Simulation summary

a-InGaZnO4 model prepared by cooling at 3 K/ps, Ga atom (bonded to 5 O at 1.85 to 2.04 Å), quenched, defect-free, sample ID 5 by DFT-r2SCAN (remark: such values missed their lab check; a learned potential made the glass) -> ⁷¹Ga quadrupole coupling C_Q (eQV_zz/h) 11.0 MHz, η (EFG) 0.85
the gas-phase ligand exchange NbBr5 + Si2H6 → NbHBr4 + SiH3SiH2Br by PW6B95-D3(BJ)//ωB97X-D3(BJ) (remark: not checked against measurements) -> enthalpic barrier at 298 K from infinitely separated reactants along the singlet reaction path 51.4 kJ/mol
organosilicate glass (SiCOH) with one methyl group to each Si (modelled as Si22C22O33H66), one Xe atom, at one cell's bottleneck, centred 1.77 Å from the nearest atom of the undisturbed glass, closest contact Xe to H 2.82 Å by transition-state theory on r2SCAN+rVV10 (remark: not checked against measurements; the glass is a bond-switching model; uncertain by an order of magnitude or more; a real film may be far more permeable) -> base-10 logarithm of the gas permeability of that cell in mol/(m·s·Pa) at 25 °C in the dilute limit -18.2, base-10 logarithm of the gas permeability of that cell in mol/(m·s·Pa) at 200 °C in the dilute limit -16.6, base-10 logarithm of the gas permeability of that cell in mol/(m·s·Pa) at 400 °C in the dilute limit -15.8
ordered Hf0.5Zr0.5O2 (Cmmm), Hf-site Er (Er_Hf) by DD-RSH-CAM (remark: a lower state may be missing; this method missed its lab check on levels) -> ZPL (e⁻ capture at q = 0) 5.12 eV, Franck–Condon relaxation energy on electron trapping by the 0 charge state 1.57 eV, mean phonon energy ħω for electron capture at q = 0 48 meV, lower bound on the HR factor for electron capture at charge 0 33.0, classical barrier height Eb for radiationless electron capture at defect charge 0 2.00 eV, emission maximum assuming radiative electron capture by a center of charge 0 3.55 eV